splitting of COOH* into CO* + OH* on the mixed aluminum/ruthenium-terminated RuAl(110) surface was studied in r2SCAN+rVV10//rev-vdW-DF2 (remark: not checked against measurements; the slab's lower magnetic state isn't used), where its Δ<sub>r</sub>E for separately adsorbed species equals -1.31 eV.
Within DFT-r2SCAN, a CuInP<sub>2</sub>S<sub>6</sub>-type monolayer of AgAlP<sub>2</sub>S<sub>6</sub> (upward-pointing dipole, relaxed from a polar starting structure) (remark: not checked against measurements; it has no polar well) is found to have an in-plane lattice parameter a of 6.041 Å, a separation of the two outermost atomic planes of 3.24 Å and an out-of-plane electrostatic potential difference Δφ, vacuum above minus below of 0.001 V.
the gas-phase oxidative addition IrCl(CO)3 + SiH2Cl2 → Ir(SiH2Cl)Cl2(CO)3 was studied in PW6B95-D3(BJ)//ωB97X-D3(BJ) (remark: the same calculation in ωB97M-V missed its lab check on activation energies), where its enthalpy of the singlet transition state relative to the separated reactants at 298 K equals 101.9 kJ mol⁻¹.
Within DD-PBE0 on HSE06 geometries, an Al substitutional on Ga next to a Ca substitutional on Ga (Al<sub>Ga</sub>–Ca<sub>Ga</sub>) in gallium nitride (GaN) (charge 0, spin 1/2, about C1 symmetry, nucleus: Ga with 4 N at 1.93 to 1.96 Å, 1.96 Å from the atom with the most spin) is found to have a ⁶⁹Ga quadrupolar coupling constant C<sub>Q</sub> of 20.5 MHz and a local spin population from Voronoi analysis of -0.007 electrons.